Computed values

formula; space group; system; functional; remark; result
Cu1 Ir2 Si3 Sr2; Amm2; neutral copper antisite on the silicon site (next to 4 Ir and 1 Si), 32-atom supercell, referenced to the pure elements; r²SCAN; -; E_f 2.02 eV
Pt2PdSn6; P-3m1; (10-10) surface, 11.8 Å film; GGA-PBEsol; -; "mean nearest-neighbour distance 2.719 angstrom; slab thickness between the outermost nuclei 10.47 angstrom; separation of the closest pair of atoms 2.607 angstrom"
Ag2 Cu1 Sn1; Pmmn; (100) surface, d_slab = 9.2 Å; r²SCAN+D3(BJ); doubtful: it includes the strain energy of another functional's geometry; surface energy 1.07 J/m²
Ca2 O3 Zn1; Cmc21; (100) surface, d_slab = 11.2 Å; GGA-PBEsol; -; surface energy 0.83 J/m²
Al2 Ca1 Mg2 N4; Cm; neutral missing aluminum atom (site 2 of 2), 27 atoms/cell; TPSS; -; "total spin moment per cell 2.999 μB; largest local spin magnetic moment μ_spin 0.472 μB"
Rb2 Se5 Si2; C2/c; -; PET-OMAD-S (machine-learned potential); -; E_f -0.81 eV/atom
Ga3Al4P6As; Cm; In substituting for Ga (site 1 of 3), 1 in 9; HSE; doubtful: it includes the strain energy of another functional's geometry; substitutional energy 0.44 eV
ordered Ba0.5Sr0.5CaZnN2; Amm2; -; LDA; -; volume per atom 17.5 Å³/atom
Cu6 O8 Zn1; Fm-3m; -; r²SCAN; -; DOS within ~0.4 eV of EF 0.452 states/eV per atom
CaSe2O5 (calcium diselenite); C2/c; neutral copper at an interstitial site, 32-atom supercell, referenced to the pure elements; mBEEF; doubtful: it includes the strain energy of another functional's geometry; E_f 1.87 eV
Ca1 P4; P21/c; (010) surface, d_slab = 10.3 Å; HSE; -; "mean nearest-neighbour distance 2.271 angstrom; slab thickness between the outermost nuclei 8.585 angstrom; separation of the closest pair of atoms 2.006 angstrom"
Bi1 Te2; C2/m; nanosheet, 2L; HISS; -; computed Eg 1.22 eV